Calculated properties

We ran DFT (PBE) on Co₃NiSi₈ (I4/mmm) (+1.5% [110] uniaxial strain, lateral dimensions fixed) and found that its average nearest-neighbour interatomic distance is 2.327 Å, its shortest Co nearest-neighbour distance is 2.324 Å and its maximum distance from Co to its first-shell neighbors is 2.336 Å.